DFT results

Formula; Symmetry; Case; Theory; Remark; Result; lab value
AlBO3; C2/c; -; DFT (r2SCAN); -; "calculated density 2.58 g cm⁻³; energy relative to competing phases 45 meV per atom; cohesive energy (E_coh) 6.57 eV atom⁻¹"; -
Hf2Si3Bi2; Pmm2, #25; -; r2SCAN+rVV10; -; "calculated density 9.85 g cm⁻³; energy relative to competing phases 189 meV per atom; cohesive energy (E_coh) 5.02 eV atom⁻¹; total DOS at the Fermi energy 0.51 per eV per atom"; -
Ca4AuSb3; P212121; -; DFT (r2SCAN); -; heat of formation -1.1 eV atom⁻¹; -
C14 FeBe2; -; double counting: fixed, bands: r2scan, kelvin: 600; r2SCAN+DMFT at 600 K with a fixed double counting, paramagnetic; -; "calculated paramagnetic-phase band gap from dynamical mean-field theory 0.0 eV; largest persistent on-site moment along one axis in the paramagnetic DMFT solution 0.90 μB; maximum instantaneous local moment along a single axis (DMFT) 1.88 μB"; FeBe2 (P63/mmc): band gap 0 eV (a metal, no gap)
Li4AgNiO3; P4/mmm; -; DFT (r2SCAN); -; bulk modulus K 83 GPa; -
Ba10(PO4)6S; P-3, #147; -; G₀W₀@r2SCAN, before the exciton; -; one-shot GW bandgap before subtracting the exciton binding energy 5.23 eV; -
NbSiO4; P21; -; DFT (r2SCAN); -; heat of formation -2.9 eV atom⁻¹; -
Cd8O7Te; Fm-3m; (311) surface; DFT (r2SCAN); perhaps lowered by a distortion; surface energy σ 0.1 J/m2; -